First-principles data

crystal; symmetry; case; theory; remark; result
AuAgCu2; P4/mmm; -; PBEsol; -; cell volume per atom 14.1 Å³ per atom
AgInSTe; I2₁2₁2₁; -; PBEsol+D3(BJ); -; calculated band-gap energy 0.17 eV
LiSiNO; Pmmn; with the lattice vectors of LiTiNO; r²SCAN; doubtful: two programs disagree under PBEsol; lowest optical phonon frequency at Γ (imaginary shown as negative) -182.3 1/cm
CuSiO₃; R-3; -; PBEsol; -; "N(E) within ~0.2 eV of EF 0.544 states/eV per atom; spin polarization P close to the Fermi level -99.65 %; maximum atom-resolved spin moment 0.631 Bohr magnetons"
Ti3Ga; P63/mmc; on the lattice of Ti3Sn; PBEsol; -; lowest optical phonon frequency at Γ (imaginary shown as negative) 124.2 1/cm
scandium indium aluminum nitride Sc₃In₃AlN₇; R3m; -; PBEsol; doubtful; "mean clamped-ion dielectric constant 9.552; n∞ (orientational average) 3.091"
intermetallic ZnPtAl₅; P4/mmm; with the lattice vectors of MgPtAl₅; HSE06; doubtful: the k-mesh, or the interpolation on it, may be too coarse; N(E) within ~0.2 eV of EF 0.402 states/eV per atom
intermetallic CuGaAl₂; Cmcm; -; SevenNet-l3i5 (machine-learned potential); -; "Hill shear modulus 8.60 GPa; E_Hill 24.86 GPa; ν (Hill average) 0.446; vL (polycrystal) 4.257 km s⁻¹; aggregate shear-wave velocity VS 1.334 km s⁻¹; elastic Debye temperature θD 179.2 K"